crystal, symmetry, case, method, remark, result
amorphous InGaZnO4 with 6.9 OH/nm², -, "band of the symmetric W-F stretch of F bonded to W (one mode per cell) at the reacting site after the step O-WF5* + H2O → O-WF4(OH)* + HF (earlier: WF6 binds at O-H and loses F as HF), slab model with a cell area of 1.2 nm²", DFT-PBEsol, "not checked against measurements; one small patch, and a learned potential made the glass; the product may have lower forms; rough, from few k-points", sum of the two in-plane components of the infrared intensity per cell 75 km/mol
CH3Cl(ads) → CH3(ads) + Cl(ads) on tetragonal MoSi2(110) (Mo/Si termination), -, -, harmonic transition-state theory on RPBE//rev-vdW-DF2, -, "log10(k1/s⁻¹), forward step, T = 200 °C 7.7; log10(k1/s⁻¹), forward step, T = 300 °C 8.9; log10(k1/s⁻¹), forward step, T = 400 °C 9.7; 300 °C reverse rate constant per site at unit coverages, log10(k/s⁻¹) 0.6; log10 of the probability of reaction per surface impingement from the gas at 300 °C -5.8"
gallium mononitride, -, "B_Ga-Be_i, charge +2, Cs symmetry, local vibrational mode: the 3rd highest of 13", DFT-r2SCAN, -, "proportion of the vibrational mode's kinetic energy localised on the boron of the defect 0.50; modal KE fraction (N neighbour, 1.56 Å from defect B) 0.09; modal KE fraction (N neighbour, 1.55 Å from defect B) 0.08; modal KE fraction (N neighbour, 1.46 Å from defect B) 0.07; proportion of the vibrational mode's kinetic energy localised on the beryllium of the defect 0.07; inclination to the c axis of the motion of the boron atom in the defect 89 deg"
"Si0.5Ge0.5(100), mixed dimers with OH on Si and H on Ge, on alternate sides of the dimer row", -, "recoil ejection of GeH from the surface, kick along the outward normal to the group GeH as a whole, which has 1 Ge-Ge and 2 Ge-Si bonds to the surface and whose Ge lies 2.12 Å below the highest atom, 1.22 nm² cell at 0 K, one trajectory after a recoil of 8.166 eV, the departing fragment being the kicked atoms with any ligands that hung on them, less any that have broken away", r²SCAN molecular dynamics, -, magnetization inside the outgoing fragment's atomic spheres at 11.8 fs 0.00 Bohr magnetons; magnetization inside the outgoing fragment's atomic spheres at 23.8 fs 0.00 Bohr magnetons; magnetization inside the outgoing fragment's atomic spheres at 38.8 fs 0.00 Bohr magnetons; magnetization inside the outgoing fragment's atomic spheres at 57.32 fs 0.00 Bohr magnetons; magnetization inside the outgoing fragment's atomic spheres at 82.86 fs 0.58 Bohr magnetons; magnetization inside the outgoing fragment's atomic spheres at 112.17 fs 0.68 Bohr magnetons
aluminium nitride, -, "Ca_Al-O_N, charge +1, spin 1/2, about C1 symmetry, nucleus: Al with 4 N at 1.86 to 1.94 Å, 1.94 Å from the atom with the most spin", r²SCAN on HSE06 geometries, the isotropic part lacks core polarization, isotropic ²⁷Al HFCC -21.3 MHz; ²⁷Al anisotropic hyperfine constant b (A∥ = a + 2b) 0.80 MHz
CHC adlayer on Al-terminated Ni2Al3(10-11), -, periodic surface cell of 1.21 square nanometres, optB88-vdW//rev-vdW-DF2, not checked against measurements; at best metastable in rev-vdW-DF2, "adsorbate formation energy averaged over the layer, 7.4 nm⁻², with chemical potentials set by CH4(g) and H2(g) 3.27 eV; adsorbate formation energy averaged over the layer, 8.3 nm⁻², with chemical potentials set by CH4(g) and H2(g) 3.38 eV"
"SiO2 (amorphous, F coverage 4.1 nm⁻²)", -, "etch step (*O)SiF3 + HCl(g) → *OH + SiClF3(g) (HCl breaking the last Si-O back bond; once the site has reacted with 2 HF), at the Si atom initially coordinated to three F at 1.56, 1.57 and 1.57 Å and one O at 1.60 Å, breaking the 1.60 Å bond, 1.45 nm² supercell", transition-state theory on HSE06-D3(BJ)//r²SCAN+rVV10 with a ωB97M-V cluster correction, "r2SCAN+rVV10 missed its lab check on barriers; one patch of a glass that a learned potential made; one site of one small amorphous model; the surface is metastable, as it has a lower form", log10(r/s⁻¹) for barrier crossing per vacant site from the gas at 1 Torr and 25 °C -20.5; log10(r/s⁻¹) for barrier crossing per vacant site from the gas at 1 Torr and 250 °C -10.9; log10(r/s⁻¹) for barrier crossing per vacant site from the gas at 1 Torr and 600 °C -5.7; base-10 logarithm of the first-order rate constant in s⁻¹ for reaction of the adsorbed reactant at 25 °C -13.5; base-10 logarithm of the first-order rate constant in s⁻¹ for reaction of the adsorbed reactant at 250 °C -2.6
Ni at the Σ3 (112) symmetric tilt boundary with a [1-10] tilt axis in fcc aluminum, -, "interstitial, 1.28 solute atoms/nm²", PBEsol + Landauer transport, the same calculation in r2SCAN missed its lab check on pure metals' clean boundaries; the solute changed the boundary's structure; may not be converged, "added area-specific resistance vs. the undoped boundary 0.071 fΩ m²; resistance-area product 0.366 fΩ m²; electron reflection coefficient R (mean) 35.4 %; area-normalised Landauer conductance, G/A 0.9650 ×10¹⁵ S/m²"
C on Si's site with added F near the interface of nitrided SiO2 on the polar faces of 4H-SiC, -, "5.8 Å into 4H-SiC from interface 1, Si face (0001) of 4H-SiC against nitrided SiO2", DFT-HSE06, one site in one model, "total spin magnetic moment (q = 0) 1 Bohr magnetons; Hirshfeld spin moment of the C atom carrying the most spin, charge state 0 0.45 Bohr magnetons"
"In-Ga-Zn oxide (amorphous, 1:2:1 metal atomic ratio)", -, "In atom (bonded to 5 O; 3.93 Å from the defect) at an O vacancy with one H 2.3 Å away (charge -1; as H on metal; the missing O was bonded to 1 In, 2 Ga and 1 Zn; the metals nearest to the vacant site are Ga at 1.6 Å, In at 1.7 Å, Ga at 2.5 Å, Zn at 2.6 Å and In at 3.7 Å)", DFT-r2SCAN, "not checked against measurements; a learned potential made the glass; metals trap two of the electrons, and in HSE06 such forms are almost never as stable as charge +1; without the cell's charged background, about 0.2 eV higher per unit of positive charge; with the core hole its sign may differ", initial-state In 1s core-level binding energy shift relative to the In average in the defect-free film -0.14 eV; defect-induced initial-state shift in the In 1s binding energy of the same atom -0.16 eV
FeCl2(10-14), -, "reaction Fe(CH3CN)* + CH3CN(g) → Fe(CH3CN)2* at a top Fe atom (originally bonded to 5 Cl), 1.50 nm² cell", rev-vdW-DF2//r²SCAN+rVV10, not checked against measurements; its electronic state is in doubt, reaction energy for uptake of the ligand -0.64 eV
"CoSi2/Zn0.67Mg0.33O/CoSi2 stack in short circuit ((0001)-oriented wurtzite film, Si-terminated (111) electrodes)", -, "8 cation planes thick, ordered alloy with zigzag chains of the rarer cation, fluorite-type CoSi2 strained to fit the film, single domain, planes counted from the interface that the polarization points away from", r²SCAN+rVV10, not checked against measurements; an electrode reconstructed; an interface reacted, cation–anion polar displacement along the film normal in cation plane 7 0.61 Å; cation–anion polar displacement along the film normal in cation plane 8 0.67 Å
amorphous In-Ga mixed oxide with a molar In-to-Ga ratio of 1:5, -, "Ga atom (bonded to 5 O; 3.97 Å from the defect) at an O vacancy with one H 2.8 Å away (charge -1; as H on metal; the missing O was bonded to 3 Ga; the metals nearest to the vacant site are Ga at 1.5 Å, Ga at 1.7 Å, Ga at 2.2 Å, Ga at 3.2 Å and Ga at 3.3 Å)", DFT-r2SCAN, "such values missed their lab check; a learned potential made the glass; metals trap two of the electrons, and in HSE06 such forms are almost never as stable as charge +1", nuclear quadrupole coupling constant C_Q of ⁷¹Ga 13.0 MHz; quadrupole asymmetry parameter η 0.42
gas-phase Al(N(CH3)2)3 + N2H4 → Al(N(CH3)2)2(NH2NH) + HN(CH3)2, -, -, ωB97X-D3(BJ), -, length of the first reactant's aluminum–nitrogen bond undergoing reaction 1.78 Å; Mayer bond order of the reacting Al-N bond in the first reactant 1.11; Hirshfeld charge of Al in the first reactant 0.58 e; internuclear distance of the reacting H–N bond in the second reactant 1.02 Å; H–N Mayer bond order in the second reactant (reacting bond) 0.99
ruthenium monoaluminide, #221, "atomic fluorine adsorbed on the (110) surface, vicinal (5 4 -1), unreconstructed, [1-11] step direction, terrace width 10.9 Å, F in the middle of the terrace (1 Al + 1 Ru of the terrace), 10.3 Å of step per F", RPBE on rescaled PBEsol geometries, not checked against measurements, relative energy ΔE with respect to the most favorable terrace site 0.00 eV
clean Si(111) 2×2 adatom reconstruction, -, "band of the Si-B stretch of BH3 bonded to Si (one mode per cell) at the reacting site after the step B2H6(g) → BH3* + BH3(g) (at an adatom and the nearest rest atom (bare Si and bare Si)), slab model with a cell area of 1.5 nm²", r²SCAN+rVV10, the product may have lower forms, ω_harm 542 cm^-1; harmonic frequency of the deuterated isotopologue (D replacing H) 509 cm^-1
"breaking by OH⁻ in the presence of N(CH3)4⁺, in water, of the Si-Si bond of an edge SiHF-Si on a ten-atom silicon cage capped with H (a (100)-face cluster model of silicon)", -, "3 additional explicit water molecules, 1 M preassociated etchant, associative pathway", ωB97M-V/SMD//B3LYP-D4, "this method missed its lab check; rough, as its top isn't a saddle", "electronic part (gas phase) of the Gibbs activation barrier at 25 °C -56.2 kJ mol⁻¹; ΔΔG‡_solv (continuum model, 25 °C) 23.2 kJ mol⁻¹; zero-point energy contribution to the Gibbs free energy of activation at 25 °C 2.9 kJ mol⁻¹; ΔH‡_thermal (25 °C, excl. ZPE) 2.8 kJ mol⁻¹; ΔG‡ − ΔH‡ at 25 °C (entropic term, −TΔS‡) 51.2 kJ mol⁻¹"
4H-carborundum, -, "Al_Si-Sc_Si, lowest-energy configuration for each charge state", DFT-HSE06, the spin is unsure; not checked against measurements, "thermodynamic transition level ε(0/-1) relative to the valence band maximum at a hydrostatic volumetric strain of -1.5% 0.363 eV; thermodynamic transition level ε(0/-1) relative to the valence band maximum at a hydrostatic volumetric strain of +1.5% 0.340 eV; (0/-1) charge transition level above the VBM at -2% biaxial strain in the (001) plane 0.307 eV; (0/-1) charge transition level above the VBM at +2% biaxial strain in the (001) plane 0.237 eV; defect level E(0/-1) − Ev in the most stable orientation, uniaxially stressed along [100] to -1% strain 0.292 eV; defect level E(0/-1) − Ev in the most stable orientation, uniaxially stressed along [100] to +1% strain 0.310 eV"
cubic rocksalt (B1) AlN with 16.7% yttrium substitution on the cation sublattice, -, "fully relaxed Al40Y8N48 supercell, one special quasi-random structure", HSE06 on r²SCAN+rVV10 geometries, not checked against measurements, "valence-band-edge shift from the wurtzite phase, referenced to the anions 0.78 eV; CBM offset from the wurtzite phase with alignment at the anions -0.20 eV"
Si(OH)3-Ge(SiH3)3 in water, -, "reactant state, dash marks the bond to be attacked", ωB97M-V/SMD//B3LYP-D4, -, Wiberg bond index (WBI) for the Si-Ge bond to the departing group 0.87; IAO-derived charge of the silicon center 1.62 e; IAO charge on the leaving Ge -0.40 e; HOMO eigenvalue -9.529 eV; LUMO energy (may be a diffuse state) 0.703 eV
"Ge(100)-(2×1), with one H on each dimer atom", -, "etch step (*Ge)2(*GeH)Ge(OH) + H2O(g) → (*Ge)(*GeH)Ge(OH)2 + *GeH (H2O breaking the Ge-Ge back bond), 1.28 nm² cell", transition-state theory on r²SCAN+rVV10, this method missed its lab check on barriers, log10(r/s⁻¹) for barrier crossing per vacant site from the gas at 1 Torr and 25 °C -16.7; log10(r/s⁻¹) for barrier crossing per vacant site from the gas at 1 Torr and 250 °C -8.9; log10(r/s⁻¹) for barrier crossing per vacant site from the gas at 1 Torr and 600 °C -4.6; base-10 logarithm of the first-order rate constant in s⁻¹ for reaction of the adsorbed reactant at 25 °C -14.6; base-10 logarithm of the first-order rate constant in s⁻¹ for reaction of the adsorbed reactant at 250 °C -3.7; base-10 logarithm of the first-order rate constant in s⁻¹ for reaction of the adsorbed reactant at 600 °C 2.2
theta-Al2O3, C2/m, "Si on Al's site next to a vacancy of O, charge 0, spin 1/2, on the Al site with 4 O at a mean 1.77 Å and the O site with 3 Al at a mean 1.79 Å, about C1 symmetry, nucleus: Al with 3 O at 1.81 to 1.87 Å and 1 Si at 2.45 Å, 2.99 Å from the atom with the most spin", r²SCAN on HSE06 geometries, the isotropic part lacks core polarization, isotropic ²⁷Al HFCC 53.6 MHz; ²⁷Al anisotropic hyperfine constant b (A∥ = a + 2b) 17.5 MHz
gas-phase formation of SiHCl(CH2CH3)2 and Zn(C2H5)Cl from SiHCl2CH2CH3 and Zn(C2H5)2 via ligand exchange, -, -, PW6B95-D3(BJ)//ωB97X-D3(BJ), not checked against measurements, H(TS) − H(separated reactants) at 298 K on the singlet (S = 0) surface 77.1 kJ mol⁻¹
alpha-beryllium monoxide, -, "B_Be center, charge -1, atom: B with 3 O at 1.53 to 1.56 Å and 2 Be at 1.84 to 1.85 Å, part of the defect", PBEsol ΔSCF on r²SCAN geometries, "such values missed their lab check, which had only other elements", B 1s binding energy minus that of boron substituting for beryllium in charge state +1 -4.49 eV